formula	symmetry	case	theory	result
PtHfSi	Pnma	v_{Hf}^0	r2SCAN meta-GGA	net moment change per monovacancy (ΔM_vac) 0.00 μB
Cu2BeGeS4	I-4	-	r2SCAN meta-GGA	rigidity modulus 45 GPa; modulus of elasticity 117 GPa